DFT results

RPBE//rev-vdW-DF2 gives the reaction SiOCH(CH3)2* → CH3CH(CH3)O* + Si* on Si-terminated C54-TiSi2(111) an activation barrier from the adsorbed reactant of 0.88 eV.

r²SCAN+rVV10//rev-vdW-DF2 gives the reaction PF3* → PF2* + F* on Mo(110) (remark: the same calculation in rev-vdW-DF2 missed its lab check) an activation barrier from the adsorbed reactant of 0.31 eV and an energy of the transition state relative to the gas-phase reactant of -1.57 eV.